DFT-PBEsol gives tetragonal MnFe4PdNi4 (P4mm, #99) a mean density of states in a window of roughly ±0.4 eV centred on E_F of 0.941 states/eV per atom, a near-E_F spin polarization of -23.98 % and a highest spin magnetic moment among all atomic sites of 3.054 μ_B.

DFT-PBEsol predicts that the (11-20) surface of rhombohedral Ti2V2CN3 (R-3m, #166) (thickness t = 7.4 Å) has a surface energy per unit area of 2.8 J m⁻².

OFR2 predicts that a gallium substitutional on copper in tetragonal MnPtCu2 (I4/mmm, #139) (25% Ga-doped) has a mean density of states in a window of roughly ±0.4 eV centred on E_F of 0.331 states/eV per atom, a near-E_F spin polarization of -10.93 %, a total spin magnetic moment of the cell of 8.211 μ_B and a highest spin magnetic moment among all atomic sites of 3.800 μ_B.

HSE06+D3 predicts that a sheet of In4Se3S (P2/m) (1 layer) has a calculated band gap E_g of 2.4 eV.